Compound & Space group & Method & Result \\
\hline
Re$_3$H & P$\bar{3}$m1 & DFT-r2SCAN & energy of formation 0.0 eV per atom \\
antiperovskite Ca3SnO & Pm-3m & DFT-r2SCAN & density 3.79 g/cm³; energy above competing phases -60 meV/atom; cohesive energy 4.28 eV/atom \\